First-principles data

With r2SCAN+rVV10, we obtain for an Al atom (in CH4AlO; bonded to O and C, and to 2 O of the surface) of the adsorbed product of the step O-AlMe2* + H2O → O-AlMe(OH)* + CH4 (earlier: AlMe3 monomer binds at O-H and loses Me as CH4) on hydroxylated α-Al₂O₃(0001) (15.3 bridging OH/nm²) (coverage 0.73 per nm²) (remark: the product may have lower forms) a bond length Al-O of 1.78 Å, a bond length Al-C of 1.97 Å, a shortest bond length Al-O (to the surface) of 1.77 Å, a longest bond length Al-O (to the surface) of 1.91 Å and a height above the adsorbate-free surface's top heavy atom of 1.3 Å. Calculations on an Al atom (in C3H9AlNO; bonded to O and N, and to 3 N of the surface) of the adsorbed product of the step N-AlMe(OiPr)* + NH3 → N-Al(NH2)(OiPr)* + CH4 (earlier: AlMe2(OiPr) monomer binds at N-H and loses Me as CH4) on β-Si₃N₄(0001) (6.0 NH₂/nm², 6.0 NH/nm²) (coverage 0.67 per nm²) with r2SCAN+rVV10 (remark: the product may have lower forms) yield a bond length Al-O of 1.79 Å, a bond length Al-N of 1.85 Å, a shortest bond length Al-N (to the surface) of 1.87 Å, a longest bond length Al-N (to the surface) of 2.23 Å and a height above the adsorbate-free surface's top heavy atom of 0.2 Å. With r2SCAN+rVV10, we obtain for an Al atom (bonded to O and 2 C, and to O of the surface) of intact adsorbed AlMe2(OiPr) on OH-terminated α-cristobalite SiO₂(101) bearing 4.9 single Si–OH groups per square nanometer (coverage 0.61 per nm²) a bond length Al-O of 1.79 Å, a shortest bond length Al-C of 1.95 Å, a longest bond length Al-C of 1.96 Å, a bond length Al-O (to the surface) of 1.97 Å and a height above the adsorbate-free surface's top heavy atom of 1.6 Å. Calculations on substitutional aluminum on the silicon site (Al(Si)) in sinoite (Si₂N₂O) (charge -1, C1 symmetry) with r²SCAN yield a bond length Al-O (at the defect) of 1.717 Å and a net spin moment of 0 μB.